DFT results

We ran DFT (r2SCAN) on the Ga–vacancy pair moving on the Rh sublattice in rhodium metal (path: the lowest for long-range travel) (remark: the same calculation in PBEsol missed its lab check) and found that its lowest principal value of the saddle's elastic dipole less the ground state's orientation average (positive if it expands the crystal) is 0.4 eV, its middle principal value of the saddle's elastic dipole less the ground state's orientation average (positive if it expands the crystal) is 0.6 eV and its highest principal value of the saddle's elastic dipole less the ground state's orientation average (positive if it expands the crystal) is 11.0 eV. When B<sub>i</sub> migration in alpha-quartz germania (path: the lowest for long-range travel, charge +1) is calculated with DFT (r2SCAN) (remark: not checked against measurements), the lowest principal value of the saddle's elastic dipole less the ground state's orientation average (positive if it expands the crystal) is -5.0 eV, the middle principal value of the saddle's elastic dipole less the ground state's orientation average (positive if it expands the crystal) is -0.8 eV and the highest principal value of the saddle's elastic dipole less the ground state's orientation average (positive if it expands the crystal) is 5.8 eV. We ran RPBE on the Mn–vacancy pair moving on the Ir sublattice in iridium (path: the lowest for long-range travel) (remark: a rival form or path lies close; the same calculation in PBEsol missed its lab check) and found that its lowest principal value of the saddle's elastic dipole less the ground state's orientation average (positive if it expands the crystal) is -2.2 eV, its middle principal value of the saddle's elastic dipole less the ground state's orientation average (positive if it expands the crystal) is 3.0 eV and its highest principal value of the saddle's elastic dipole less the ground state's orientation average (positive if it expands the crystal) is 13.9 eV. We ran DFT-PBEsol on F migration by the interstitial mechanism in BN (F-43m) (path: the lowest for long-range travel, charge -1) (remark: depends on the cell's size; not checked against measurements) and found that its lowest principal value of the saddle's elastic dipole less the ground state's orientation average (positive if it expands the crystal) is -18.5 eV, its middle principal value of the saddle's elastic dipole less the ground state's orientation average (positive if it expands the crystal) is -14.0 eV and its highest principal value of the saddle's elastic dipole less the ground state's orientation average (positive if it expands the crystal) is 43.7 eV. We ran RPBE on the Al–vacancy pair moving on the Ru sublattice in ruthenium metal (path: the lowest for long-range travel) (remark: a rival form or path lies close; the same calculation in PBEsol missed its lab check) and found that its lowest principal value of the saddle's elastic dipole less the ground state's orientation average (positive if it expands the crystal) is -1.3 eV, its middle principal value of the saddle's elastic dipole less the ground state's orientation average (positive if it expands the crystal) is 0.0 eV and its highest principal value of the saddle's elastic dipole less the ground state's orientation average (positive if it expands the crystal) is 11.0 eV. We ran DFT (r2SCAN) on La<sub>i</sub> migration in 3C-silicon carbide (path: the lowest for long-range travel, charge +3) (remark: not checked against measurements) and found that its lowest principal value of the saddle's elastic dipole less the ground state's orientation average (positive if it expands the crystal) is -17.1 eV, its middle principal value of the saddle's elastic dipole less the ground state's orientation average (positive if it expands the crystal) is 8.1 eV and its highest principal value of the saddle's elastic dipole less the ground state's orientation average (positive if it expands the crystal) is 11.9 eV. When Fe<sub>i</sub> migration in gallium(III) nitride (path: the lowest for long-range travel within one plane, charge +2) is calculated with DFT (r2SCAN) (remark: the supercell may bias an open shell's anisotropy; not checked against measurements), the lowest principal value of the saddle's elastic dipole less the ground state's orientation average (positive if it expands the crystal) is 0.6 eV, the middle principal value of the saddle's elastic dipole less the ground state's orientation average (positive if it expands the crystal) is 2.9 eV and the highest principal value of the saddle's elastic dipole less the ground state's orientation average (positive if it expands the crystal) is 6.3 eV. We ran hybrid DFT (HSE06) on Ca<sub>i</sub> migration in beta-gallium(III) oxide (path: the lowest for long-range travel along one line, charge +2) (remark: a rival form or path lies close; not checked against measurements) and found that its lowest principal value of the saddle's elastic dipole less the ground state's orientation average (positive if it expands the crystal) is -9.2 eV, its middle principal value of the saddle's elastic dipole less the ground state's orientation average (positive if it expands the crystal) is 3.2 eV and its highest principal value of the saddle's elastic dipole less the ground state's orientation average (positive if it expands the crystal) is 14.9 eV. When Nb migration by the vacancy mechanism in MnP-type NiSi (Pnma) (path: the lowest for long-range travel along one line, on Ni's site, paired with a vacancy of Ni) is calculated with DFT (r2SCAN) (remark: a rival form or path lies close; not checked against measurements), the lowest principal value of the saddle's elastic dipole less the ground state's orientation average (positive if it expands the crystal) is -4.1 eV, the middle principal value of the saddle's elastic dipole less the ground state's orientation average (positive if it expands the crystal) is -1.2 eV and the highest principal value of the saddle's elastic dipole less the ground state's orientation average (positive if it expands the crystal) is 17.2 eV. When N<sub>i</sub> migration in molybdenum (path: the lowest for long-range travel) is calculated with DFT (r2SCAN) (remark: the same calculation in PBEsol missed its lab check), the lowest principal value of the saddle's elastic dipole less the ground state's orientation average (positive if it expands the crystal) is -2.3 eV, the middle principal value of the saddle's elastic dipole less the ground state's orientation average (positive if it expands the crystal) is 5.0 eV and the highest principal value of the saddle's elastic dipole less the ground state's orientation average (positive if it expands the crystal) is 5.0 eV. We ran DFT-PBEsol on H<sub>i</sub> migration in zinc telluride (path: the lowest for long-range travel, charge -1) (remark: a rival form or path lies close; not checked against measurements) and found that its lowest principal value of the saddle's elastic dipole less the ground state's orientation average (positive if it expands the crystal) is -5.6 eV, its middle principal value of the saddle's elastic dipole less the ground state's orientation average (positive if it expands the crystal) is -5.2 eV and its highest principal value of the saddle's elastic dipole less the ground state's orientation average (positive if it expands the crystal) is 8.4 eV. When Cu<sub>i</sub> migration in zinc(II) oxide (path: the lowest for long-range travel within one plane, charge +1) is calculated with hybrid DFT (HSE06) (remark: a rival form or path lies close; not checked against measurements), the lowest principal value of the saddle's elastic dipole less the ground state's orientation average (positive if it expands the crystal) is -4.4 eV, the middle principal value of the saddle's elastic dipole less the ground state's orientation average (positive if it expands the crystal) is -2.4 eV and the highest principal value of the saddle's elastic dipole less the ground state's orientation average (positive if it expands the crystal) is -1.2 eV. We ran hybrid DFT (HSE06) on the Ga–vacancy pair moving on the Si sublattice in silicon (path: the lowest for long-range travel, charge 0) (remark: the same calculation in r2SCAN missed its lab check) and found that its lowest principal value of the saddle's elastic dipole less the ground state's orientation average (positive if it expands the crystal) is -15.8 eV, its middle principal value of the saddle's elastic dipole less the ground state's orientation average (positive if it expands the crystal) is -7.6 eV and its highest principal value of the saddle's elastic dipole less the ground state's orientation average (positive if it expands the crystal) is 4.8 eV. When Ca migration by the vacancy mechanism in wurtzite AlN (P63mc) (path: the lowest for long-range travel within one plane, on Al's site, paired with a vacancy of Al, charge -4) is calculated with DFT-PBEsol (remark: the pair may not be bound; not checked against measurements), the lowest principal value of the saddle's elastic dipole less the ground state's orientation average (positive if it expands the crystal) is -12.0 eV, the middle principal value of the saddle's elastic dipole less the ground state's orientation average (positive if it expands the crystal) is 1.2 eV and the highest principal value of the saddle's elastic dipole less the ground state's orientation average (positive if it expands the crystal) is 5.6 eV. We ran DFT (r2SCAN) on Pd<sub>i</sub> migration in HZO (#7) (an ordered alloy, path: the lowest for long-range travel along one line, charge +2) (remark: a rival form or path lies close; not checked against measurements) and found that its lowest principal value of the saddle's elastic dipole less the ground state's orientation average (positive if it expands the crystal) is -10.6 eV, its middle principal value of the saddle's elastic dipole less the ground state's orientation average (positive if it expands the crystal) is 5.8 eV and its highest principal value of the saddle's elastic dipole less the ground state's orientation average (positive if it expands the crystal) is 25.8 eV. When H<sub>i</sub> migration in indium(III) phosphide (path: the lowest for long-range travel, charge +1) is calculated with hybrid DFT (HSE06) (remark: the same calculation in r2SCAN missed its lab check), the lowest principal value of the saddle's elastic dipole less the ground state's orientation average (positive if it expands the crystal) is -9.0 eV, the middle principal value of the saddle's elastic dipole less the ground state's orientation average (positive if it expands the crystal) is -1.8 eV and the highest principal value of the saddle's elastic dipole less the ground state's orientation average (positive if it expands the crystal) is -1.6 eV.